## amorphous indium-gallium oxide (1:5 In:Ga), Ga atom (bonded to 5 O at 1.84 to 1.99 Å), quenched structure 7, no defects
HSE06 on r2SCAN geometries results
remark: such values missed their lab check; a learned potential made the glass
⁷¹Ga quadrupole coupling constant (C_Q): -10.9 MHz

## amorphous gallium-zinc oxide (5:1 Ga:Zn), Ga atom (bonded to 4 O; 3.88 Å from the defect) at an O vacancy with one H 4.0 Å away (charge +1; as H on metal; the missing O was bonded to 3 Ga; the metals nearest to the vacant site are Ga at 1.7 Å, Ga at 2.1 Å, Ga at 2.4 Å, Ga at 3.0 Å and Ga at 3.4 Å)
LAK on r2SCAN geometries results
remark: such values missed their lab check; a learned potential made the glass; includes a lasting rearrangement of the glass
⁷¹Ga quadrupole coupling constant (C_Q): -6.1 MHz

## amorphous indium-gallium oxide (1:2 In:Ga), Ga atom (bonded to 3 O and 1 H; to 4 O without the defect; 1.69 Å from the defect) at an O vacancy holding one H (charge +1; as H on metal; the missing O was bonded to 2 Ga; nearest metals Ga at 1.8 Å, Ga at 2.0 Å, Ga at 2.7 Å, In at 3.3 Å and In at 3.6 Å)
LAK on r2SCAN geometries results
remark: such values missed their lab check; a learned potential made the glass
⁷¹Ga quadrupole coupling constant (C_Q): -25.8 MHz

## a-InGaZnO (In:Ga:Zn = 1:4:1), Ga atom (bonded to 4 O; 3.92 Å from the defect) at an O vacancy holding one H (charge +1; as H on metal; the missing O was bonded to 3 Ga; nearest metals Ga at 1.8 Å, Ga at 2.0 Å, Ga at 2.5 Å, Ga at 3.4 Å and In at 3.6 Å)
LAK on r2SCAN geometries results
remark: such values missed their lab check; a learned potential made the glass
⁷¹Ga quadrupole coupling constant (C_Q): -17.8 MHz

## amorphous gallium-zinc oxide (2:1 Ga:Zn), Ga atom (with a share of the trapped electrons; neighbours O at 1.88, 1.93 and 1.98 Å; H at 2.05 Å; nearest metal Ga at 2.42 Å; 1.47 Å from the defect) at an O vacancy holding one H (charge -1; as H on metal; the missing O was bonded to 3 Ga; nearest metals Ga at 1.5 Å, Ga at 1.7 Å, Ga at 2.1 Å, Zn at 3.6 Å and Ga at 3.6 Å)
HSE06 on r2SCAN geometries results
remark: such values missed their lab check; a learned potential made the glass; metals trap two of the electrons
⁷¹Ga quadrupole coupling constant (C_Q): -25.6 MHz
electric field gradient asymmetry parameter: 0.55

## a-InGaZnO (In:Ga:Zn = 1:2:1), Ga atom (bonded to 4 O at 1.84 to 1.98 Å), quenched structure 5, no defects
HSE06 on r2SCAN geometries results
remark: such values missed their lab check; a learned potential made the glass
⁷¹Ga quadrupole coupling constant (C_Q): 24.6 MHz

## Ga2O3 (amorphous), Ga atom (neighbours O at 1.85, 1.87 and 1.87 Å; H at 1.60 Å; nearest metal Ga at 3.08 Å; 1.6 Å from the defect) at an O vacancy holding two H (charge 0; as two H on metals; the missing O was bonded to 3 Ga; nearest metals Ga at 1.7 Å, Ga at 2.1 Å, Ga at 2.9 Å, Ga at 3.2 Å and Ga at 3.5 Å)
LAK on r2SCAN geometries results
remark: such values missed their lab check; a learned potential made the glass; the sign means little, as η is near 1
⁷¹Ga quadrupole coupling constant (C_Q): 12.3 MHz
electric field gradient asymmetry parameter: 0.97

## amorphous gallium-zinc oxide (1:1 Ga:Zn), Ga atom (bonded to 4 O at 1.79 to 1.88 Å), quenched structure 5, no defects
r²SCAN results
remark: such values missed their lab check; a learned potential made the glass
⁷¹Ga quadrupole coupling constant (C_Q): -19.2 MHz
electric field gradient asymmetry parameter: 0.20